With SevenNet-0 (machine-learned potential), we obtain for Ca1 F1 H1 O1(010) (Pmn2<sub>1</sub>) (11.1 Å film) an E<sub>surf</sub> of 0.43 J m-2.
Calculations on AgSnSiGeTe4 (P2/m) with SevenNet-l3i5 (machine-learned potential) yield a formation energy referenced to the P2/m phases of AgSnGe<sub>2</sub>Te<sub>4</sub> and AgSnSi<sub>2</sub>Te<sub>4</sub> of -2.893 meV/atom.
With HSEsol, we obtain for Hf1 Si8 Ti1 Zr2 (Amm2) an electronic density of states near the Fermi level (within about 0.4 eV) of 0.205 states/eV per atom.
With r²SCAN+rVV10, we obtain for Ni3 V2 (Cmcm) a calculated energy gap of 0.00 eV.
With PBEsol+D3(BJ), we obtain for the (010) surface of Cs2AgCl7 (I4/mmm) (11.3 Å film) a calculated direct band gap of 0.541 eV.
Calculations on Co2 La6 Pd1(11-20) (P-31m) (3.5 Å film) with HSE06 yield a work function φ of 2.75 eV.
Calculations on Co5 Ir3 (I-4m2) with PBEsol yield a calculated energy gap of 0.00 eV.
With PBEsol, we obtain for Cr1 I6 Tl1 V1(11-20) (P312) (10.6 Å film) (remark: doubtful: the gap is so narrow that the bands may be crossed or inverted) a calculated energy gap of 0.02 eV.
Calculations on the N<sub>i</sub><sup>0</sup> defect in Mo1 S6 Se2 Ta3 (Imm2) (24-atom cell, from the pure elements) with SOGGA (remark: doubtful: it includes the strain energy of another functional's geometry) yield a formation enthalpy of 1.03 eV.
Calculations on C1 Ge1 Si8 (R3m) with mBEEF yield an electronic density of states near the Fermi level (within about 0.2 eV) of 0.034 states/eV per atom.
Calculations on Al6 Cu3 Sr2(10-10) (P-62m) (13.4 Å film) with rev-vdW-DF2 yield an electronic density of states near the Fermi level (within about 0.2 eV) of 0.379 states/eV per atom.
With r2SCAN, we obtain for the Si<sub>Ge</sub><sup>0</sup> defect in C2 Ge1 Si3 (Pmn2<sub>1</sub>) (24-atom cell) an average displacement of first-nearest-neighbor atoms away from the defect site of -0.040 Å and a largest host-atom relaxation distance of 0.043 Å.
With SevenNet-l3i5+D3(BJ) (machine-learned potential), we obtain for Li6Sn2SiF18 (P3) a volume per atom of 11.1 Å3/atom.
Calculations on a (001)-oriented surface of BaSnF6 (barium hexafluorostannate) (Fm-3m) (13.6 Å thick) with HSE06 yield a calculated energy gap of 7.51 eV.
Calculations on the V<sub>Zr</sub><sup>0</sup> defect (next to 4 Hf and 8 Zr) in Hf1 In1 Zr6 (P4/mmm) (32-atom cell, from the pure elements) with HSE06 (remark: doubtful: it includes the strain energy of another functional's geometry) yield a formation enthalpy of 2.85 eV.
With PBEsol+DMFT, we obtain for the Sn<sub>Ga</sub> defect in Co1 Ga1 Nb1 Rh1 (F-43m) (1 in 8) a maximum dynamically screened moment of a d shell in the paramagnetic state of 1.313 μ_B and a largest instantaneous d-shell magnetic moment of 1.716 μ_B.